1. C₂H₄ adsorbed on bare Ti-terminated TiN(111), coverage 1.08 per nm², reacted: split into C2H2 (on Ti) and 2 × H (on Ti), 2 C-H bonds opened: RPBE (remark: the same calculation in r2SCAN+rVV10 missed its lab check; the slab's magnetism is unchecked; other products may be lower) reactive adsorption energy from the gas (negative if exothermic) -3.82 eV